Computed values

SnSb4O12 (I4/mmm, No. 139) by r²SCAN → single-crystal elastic constant C11 256 GPa, single-crystal elastic constant C12 171 GPa, single-crystal elastic constant C13 38.9 GPa, single-crystal elastic constant C33 466 GPa, single-crystal elastic constant C44 70.4 GPa, single-crystal elastic constant C66 98.6 GPa